Hf$_3$OP in Cmcm
functional: SevenNet-l3i5 (machine-learned potential)
B$_0$: 172 GPa